First-principles data

[r2SCAN+U] NiC2O4 in P21/c: elastic modulus c11 = 321 GPa, elastic modulus c12 = 35.6 GPa, elastic modulus c13 = 52.9 GPa, elastic modulus c22 = 68.3 GPa, elastic modulus c23 = 39.1 GPa, elastic modulus c33 = 93.3 GPa
[r²SCAN] Y3Mg2RhIr2Zn in Amm2: interband part of Im ε(ω) at a photon energy of 3 eV = 14, interband part of Im ε(ω) at a photon energy of 5 eV = 6.7
[r2SCAN shifted to the HSE06 gap + spin-orbit coupling] C3H10I3NO3Pb in C2: calculated E_onset − Eg = 0.06 eV, photon energy hν at the 10 per micron onset of direct absorption = 2.36 eV, absorption coefficient at 589 nm from direct transitions = 0.00 per μm, ideal solar cell efficiency for a 0.5 μm thick absorber with direct absorption only = 15.6 %
[r²SCAN] Sc5TaC4 in C2/m: spectral width of the indefinite-permittivity range = 0.00 eV, mean ε2 over 800–2500 nm (interband only, no Drude term) = 23
[r²SCAN] Ta6GaSb in Pm-3: average Bader volume per Ta atom = 17.2 Å^3, average Bader volume per Ga atom = 17.1 Å^3, average Bader volume per Sb atom = 21.9 Å^3
[r2SCAN shifted to the HSE06 gap] NaSr3OsO6 in R-3c: photon energy hν at the 1 per micron onset of direct absorption = 2.80 eV, calculated E_onset − Eg = 0.02 eV, photon energy hν at the 10 per micron onset of direct absorption = 2.90 eV, absorption coefficient at 589 nm from direct transitions = 0.00 per μm, ideal solar cell efficiency for a 0.5 μm thick absorber with direct absorption only = 5.0 %
[r2SCAN+U] CuNiTeO6 in P42nm: unsigned quadrupole coupling constant (QCC) of Ni = 21.1 MHz, highest Ni NQR frequency = 10.6 MHz, principal component of the electric field gradient at the tellurium site = -5.09 ×10²¹ V/m², Te-site field-gradient asymmetry parameter = 0.66
[HSE06] Cs2Bi2USe6 in C2/m: calculated energy band gap = 2.46 eV